Computed values

## tetragonal Ac2SeSBr2 (space group P-4m2)
PBEsol results
formation enthalpy: -2.2 eV per atom